CrPt (space group P4/mmm), spin-unpolarized
functional: DFT (PBE)
formation energy: -0.11 eV per atom

HfZrBr4 (space group Pmn2_1)
functional: r²SCAN+rVV10
formation energy: -1.41 eV per atom

KCu4S4 (space group I4/mmm)
functional: DFT (r2SCAN)
formation energy: -0.43 eV per atom

K2LiYBi2 (space group Pmc2_1)
functional: r²SCAN+rVV10
formation energy: -0.72 eV per atom